DFT results

Ru(cymene)(tmm) adsorbed on Ru(0001), cymene: p-cymene, tmm: trimethylenemethane | rev-vdW-DF2 | closest C(ads)–Ru(surf) contact: 2.27 angstrom | closest H(ads)–Ru(surf) contact: 1.90 angstrom | longest ruthenium-carbon bond length in the adsorbate: 2.32 angstrom | r_max(C–C), adsorbate-internal bonds: 1.53 angstrom | length of the C–H bond in the adsorbed state: 1.15 angstrom